First-principles data

interstitial C at the asymmetric 61.9° grain boundary (1 -5 5)/(-7 -1 1) (Σ17) in fluorite CoSi2, site ranked 14 of 107 from the most stable by a learned potential, 0.99 solute atoms per nm²; DFT-PBEsol (remark: not checked against measurements); segregation energy relative to the most stable site in bulk CoSi2 (negative if bound) -0.35 eV